First-principles data

Sc2VO4(AsO4) (I-4m2), (101) surface, ending in Sc over 2 O, O and OAs, from the bulk band edges by DFT-r2SCAN → electron affinity 3.48 eV
orthorhombic yttrium chromite(100) surface, outermost layer 2 O, subsurface Y, from the bulk band edges by DFT-HSE06 → electron affinity 2.00 eV